| compound | symmetry | case | theory | result | observed |
|---|---|---|---|---|---|
| Cu2HgPbS4 | I-42m | - | PBEsol | density of states within about 0.2 eV of the Fermi level 0.295 states/eV per atom | - |
| NiTiAl2 | P3m1 | - | HSE12+SOC | density of states within about 0.2 eV of the Fermi level 0.373 states/eV per atom; mean Fermi velocity 2.664 10⁵ m/s | - |
| NbO-type tungsten mononitride | - | +2% biaxial strain in the (001) plane, other dimensions held | r2SCAN | density of states within about 0.2 eV of the Fermi level 0.272 states/eV per atom; Drude plasma energy (mean over directions) 5.312 eV; Drude plasma energy (in the basal plane) 5.334 eV; Drude plasma energy (along c) 5.267 eV; resistivity times mean free path, ρλ (mean over directions) 12.17 10⁻¹⁶ Ω m²; resistivity times mean free path, ρλ (in the basal plane) 12.13 10⁻¹⁶ Ω m² | - |
| Ti2MoCu | Fm-3m | - | PBEsol | density of states within about 0.2 eV of the Fermi level 0.786 states/eV per atom; mean Fermi velocity 3.661 10⁵ m/s; shear modulus (Hill average) 66.49 GPa; Young's modulus (Hill average) 176.3 GPa; elastic constant C11 238.3 GPa; elastic constant C12 134.1 GPa | - |
| MgSc3O | Pm-3m | - | revTPSS | density of states within about 0.2 eV of the Fermi level 0.537 states/eV per atom | - |
| MnNi2Ga | Fm-3m | - | HSE12s | density of states within about 0.2 eV of the Fermi level 0.126 states/eV per atom; spin polarisation near the Fermi level 65.42 %; largest spin moment on one atom 4.252 μB | ordered moment 3.84 μB (L2_1 austenite, for Mn, neutron diffraction) |
| Ti2RhPtIn2 | P-6m2 | - | r2SCAN | density of states within about 0.2 eV of the Fermi level 0.551 states/eV per atom | - |
| HfVS2Te2 | P-6m2 | - | SCAN | density of states within about 0.2 eV of the Fermi level 0.375 states/eV per atom; spin polarisation near the Fermi level -7.16 %; largest spin moment on one atom 1.365 μB | - |